| Compound | Case | Method | Remark | Lasting energy change (of the relaxed slab and whatever left it, at rest, over the untouched slab and the free projectile) [eV] |
|---|---|---|---|---|
| initially bare monoclinic HfO2(-111), after adding 10.7 HF per nm² | one impact of a neutral 25 eV Ar atom, incident along the normal, aimed at a point 0.1 Å from the highest Hf atom, on a line that passes 1.08 Å from F 1.5 Å above the top and 1.79 Å from F 0.9 Å above the top, slab at 0 K | DFT-r2SCAN | not checked against measurements; a longer run might end differently; one trajectory, not a mean | 2.67 |